Computed values

compound  space group  method  density of states at the Fermi level with spin-orbit coupling [per eV per atom]  cohesion energy calculated with SO coupling [eV per atom]
Al4Pt2Cr  #166  r2SCAN  0.16  4.92